We ran transition-state theory on HSE06-D3(BJ)//r2SCAN+rVV10 on tricarbonyl(trimethylenemethane)ruthenium adsorbed on a full inhibitor layer of acetylacetone (enol) (bound by Hacac + NH2* → C5H7O2* + NH3; 3.4 per nm²) on amorphous Si3N4 with 4.3 NH2 and 4.3 NH per nm² (1.16 nm² cell, gas at 10 Pa) (remark: not checked against measurements; one patch of a glass that a learned potential made; the slab has a lower form; with estimated vibrations) and found that its log10 of the equilibrium fractional coverage of the molecular (non-dissociated) precursor state at 250 °C, ignoring its reactions is -9.7.